First-principles data

Crystal	Space group	Case	Method	Conduction-band effective mass [m0]
antimony(III) selenide	Pnma, no. 62	two-dimensional (2D) nanosheet, 1 layer thick	DFT-LDA	0.12